RuAt2 (Fd-3m) by r2SCAN meta-GGA -> formation energy per atom 0.14 eV/atom
Li2NiFe3F12 (P321) by r²SCAN+U -> formation energy per atom -2.69 eV/atom
hexagonal LiScGe (P-62m) by r2SCAN meta-GGA -> formation energy per atom -0.74 eV/atom
tetragonal TiNb4Si3 (I4/mcm) by DFT (PBE) -> formation energy per atom -0.68 eV/atom
Fe3GaTe2 (P63/mmc) by r2SCAN meta-GGA -> formation energy per atom -0.10 eV/atom
tetragonal Cs2BaSrSb2 (P4/nmm) by r²SCAN+rVV10 -> formation energy per atom -0.98 eV/atom
NaInSn2Sb4 (I-42m) by r2SCAN meta-GGA -> formation energy per atom -0.07 eV/atom
orthorhombic Li2AgNbO4 (Pmn21) by r2SCAN meta-GGA -> formation energy per atom -2.15 eV/atom